First-principles data

1. Co<sub>2</sub>NiIr (P2/m): r2SCAN+SOC orbital contribution to the Ni magnetic moment with spins oriented along [0.45 0 1] 0.028 μB, orbital contribution to the Ir magnetic moment with spins oriented along [0.45 0 1] 0.074 μB, orbital contribution to the Ni magnetic moment with spins oriented along [1 0 −0.16] 0.046 μB, orbital contribution to the Ir magnetic moment with spins oriented along [1 0 −0.16] 0.079 μB
2. Fe<sub>2</sub>Pd<sub>3</sub>Pt<sub>2</sub> (C2/m): r2SCAN+SOC orbital magnetic moment of iron with spins along the b axis 0.071 μB, orbital magnetic moment of platinum with spins along the b axis 0.125 μB, orbital contribution to the Fe magnetic moment with spins oriented along [0.44 0 1] 0.062 μB, orbital contribution to the Pt magnetic moment with spins oriented along [0.44 0 1] 0.115 μB
3. Sc<sub>5</sub>TaCo<sub>6</sub> (Immm): r2SCAN+SOC orbital moment of Ta for c-axis magnetisation 0.017 μB, orbital magnetic moment of tantalum with spins along the b axis 0.006 μB
4. Cr<sub>2</sub>AsN (Pmmn): r2SCAN+SOC Cr orbital magnetic moment (spin quantization axis along a) -0.010 μB, orbital moment of Cr for c-axis magnetisation -0.010 μB
5. La<sub>2</sub>MnZnN (P4/mmm): r2SCAN+SOC orbital moment of Mn for c-axis magnetisation -0.004 μB, Mn orbital magnetic moment (spin quantization axis along a) 0.003 μB
6. Cr<sub>3</sub>Ga (Pm-3n): r2SCAN+SOC Cr orbital moment for magnetization along [1 −1 −1] -0.012 μB, Cr orbital moment for magnetization along [110] -0.012 μB
7. Rb<sub>2</sub>TcI<sub>2</sub>Br<sub>4</sub> (C2/m): r2SCAN+SOC orbital contribution to the Tc magnetic moment with spins oriented along [−0.06 0 1] 0.068 μB, orbital magnetic moment of technetium with spins along the b axis 0.068 μB
8. CrMnPt<sub>2</sub> (Pmmm): r2SCAN+SOC orbital moment of Mn for c-axis magnetisation 0.022 μB, Mn orbital magnetic moment (spin quantization axis along a) 0.024 μB
9. MnNi<sub>6</sub>Al (P4/mmm): r2SCAN+SOC orbital moment of Mn for c-axis magnetisation 0.013 μB, Mn orbital magnetic moment (spin quantization axis along a) 0.013 μB
10. Mn<sub>2</sub>FeRu (P4mm): r2SCAN+SOC orbital moment of Fe for c-axis magnetisation 0.052 μB, orbital moment of Ru for c-axis magnetisation 0.037 μB, orbital magnetic moment of iron with spins along the b axis 0.060 μB, orbital magnetic moment of ruthenium with spins along the b axis 0.032 μB
11. W2MnFe3 (R-3m): r2SCAN+SOC orbital moment of W for c-axis magnetisation -0.017 μB, Mn orbital magnetic moment (spin quantization axis along a) 0.006 μB
12. Tl<sub>2</sub>MnCl<sub>3</sub>F (Immm): r2SCAN+SOC orbital moment of Mn for c-axis magnetisation 0.003 μB, orbital contribution to the Mn magnetic moment with spins oriented along [1 0.02 0] 0.004 μB
13. CoInTaS<sub>3</sub> (P2<sub>1</sub>/m): r2SCAN+SOC orbital magnetic moment of tantalum with spins along the b axis -0.028 μB, orbital contribution to the Co magnetic moment with spins oriented along [1 0 −0.40] 0.048 μB, orbital contribution to the Ta magnetic moment with spins oriented along [1 0 −0.40] -0.023 μB
14. MnZn<sub>6</sub> (R-3m): r2SCAN+SOC orbital moment of Mn for c-axis magnetisation 0.009 μB, Mn orbital magnetic moment (spin quantization axis along a) 0.010 μB
15. La<sub>2</sub>Co<sub>2</sub>GaC (Immm): r2SCAN+SOC orbital magnetic moment of lanthanum with spins along the b axis -0.006 μB, orbital moment of Co for c-axis magnetisation 0.039 μB
16. CuCrHfS<sub>4</sub> (P2/m): r2SCAN+SOC orbital magnetic moment of chromium with spins along the b axis -0.018 μB, orbital contribution to the Cr magnetic moment with spins oriented along [0.63 0 1] -0.017 μB